Computed values

Compound	Space group	Functional	Result
Ga2Rh2Mg	P4/mbm	r²SCAN	bulk modulus B0 158 GPa
La5Ag2Zn	I4/mcm	r²SCAN	(ρλ)_max (worst transport axis) 23.4 ×10⁻¹⁶ Ω m²; current spin polarisation P -1 %